We ran LDA on an ultrathin sheet of BiInSe$_3$ (+3.6% in-plane uniaxial strain perpendicular to the shortest lattice vector) and found that its CBM depth below vacuum is 5.39 eV.

We ran HSE06 on an ultrathin sheet of ordered GaTe$_{0.5}$Se$_{0.5}$ (remark: doubtful) and found that its CBM depth below vacuum is 3.36 eV.

When an ultrathin sheet of MoTe$_2$ is calculated with PW91, the CBM depth below vacuum is 3.89 eV.

We ran LDA on an ultrathin sheet of CdBr$_2$ and found that its CBM depth below vacuum is 4.11 eV.

When a sheet of WMoSe4 (+2.4% biaxial strain in its plane) is calculated with PBE, the CBM depth below vacuum is 3.93 eV.

We ran r2SCAN on an ultrathin sheet of HgGeBr$_6$ and found that its CBM depth below vacuum is 5.36 eV.

We ran revPBE on an ultrathin sheet of ordered BiGaSe$_{0.5}$S$_{1.5}$Te (remark: doubtful) and found that its CBM depth below vacuum is 4.81 eV.

When an ultrathin sheet of ordered Hf$_{0.5}$Zr$_{0.5}$Se$_2$ is calculated with PBEsol, the CBM depth below vacuum is 5.13 eV.

We ran HSEsol on an ultrathin sheet of BN (ε = +2.4% along the shortest lattice translation, zero transverse strain) and found that its CBM depth below vacuum is 0.93 eV.

When an ultrathin sheet of ordered PbS$_{0.5}$Se$_{0.5}$ (uniaxial strain of +4% parallel to the shortest primitive vector) is calculated with PBEsol (remark: doubtful), the CBM depth below vacuum is 3.48 eV.

We ran PBEsol on an ultrathin sheet of As$_2$S$_3$ (lattice parameters set to As$_2$Se$_3$ values) and found that its CBM depth below vacuum is 4.99 eV.

We ran revPBE on an ultrathin sheet of WTe$_2$ and found that its CBM depth below vacuum is 3.57 eV.

When an ultrathin sheet of ordered W$_{0.5}$Mo$_{0.5}$S$_2$ is calculated with r2SCAN, the CBM depth below vacuum is 4.25 eV.

We ran PBE+D3(BJ) on an ultrathin sheet of GaS (lattice parameters set to GaSe values) and found that its CBM depth below vacuum is 4.59 eV.

When an ultrathin sheet of ordered Ge$_2$PBr$_{0.5}$Cl$_{0.5}$ is calculated with r2SCAN (remark: doubtful), the CBM depth below vacuum is 4.18 eV.

When an ultrathin sheet of HfSn$_2$S$_5$Se is calculated with HSE06@PBE (remark: doubtful), the CBM depth below vacuum is 5.34 eV.